Within hybrid DFT (HSE06), In12Ga4P4As11Te (space group P3m1) is found to have a calculated widest gap near the Fermi level of 0.436 eV and a calculated gap between filled and empty levels of 0.000 eV.
Within PBE0-1/3, neutral Kr at an interstitial site in LaLuO3 (space group R-3) (30 atoms/cell) is found to have a calculated widest gap near the Fermi level of 6.675 eV and a calculated gap between filled and empty levels of 6.675 eV. When undoped LaLuO3 (perovskite, Pnma) is measured, the optical gap is 5.6 eV.